Computed values

Task: estimate the dynamics in feram result for tetragonal perovskite TiBaO₃ (kelvin: 425).
Answer: Curie temperature in feram 171 K